Simulation summary

Formula	Symmetry	System	Functional	Result
ErPdSb	F-43m, no. 216	Au-for-Pd substitution, 1 in 8	MGGAC	near-Fermi-level density of states (DOS, window half-width ≈ 0.4 eV) 1.352 states/eV per atom; spin polarization near the Fermi level -89.54 %; M_tot per cell 23.53 Bohr magnetons; maximum local spin moment 2.918 Bohr magnetons
arsenic monosulfide	C2/m, no. 12	Sb-for-S substitution, 1 in 24	HSE06+D3(BJ)	near-Fermi-level density of states (DOS, window half-width ≈ 0.4 eV) 0.066 states/eV per atom
ordered ScTe0.5Se0.5	R3m, no. 160	P-for-Te substitution, 1 in 7	r²SCAN	near-Fermi-level density of states (DOS, window half-width ≈ 0.4 eV) 0.404 states/eV per atom
LaPd4ZnAl2	R-3m, no. 166	Cd-for-Zn substitution, 1 in 4	r²SCAN	near-Fermi-level density of states (DOS, window half-width ≈ 0.4 eV) 0.438 states/eV per atom
full-Heusler MnCo2Sn	-	Rh-for-Co substitution, 1 in 16	GGA-PBEsol	near-Fermi-level density of states (DOS, window half-width ≈ 0.4 eV) 0.442 states/eV per atom; M_tot per cell 40.15 Bohr magnetons; maximum local spin moment 3.183 Bohr magnetons
ordered Mg0.75Zn0.25Cu2	Cm, no. 8	neutral Zn-on-Cu antisite (site 2 of 6), 36-atom cell	GGA-PBEsol	near-Fermi-level density of states (DOS, window half-width ≈ 0.4 eV) 0.372 states/eV per atom
Mn2PdN	C2/m, no. 12	-	r²SCAN	near-Fermi-level density of states (DOS, window half-width ≈ 0.4 eV) 0.413 states/eV per atom; maximum local spin moment 3.598 Bohr magnetons
SiTe	R-3m	Ni substituting for Si, 1 in 14	BEEF-vdW	near-Fermi-level density of states (DOS, window half-width ≈ 0.4 eV) 0.298 states/eV per atom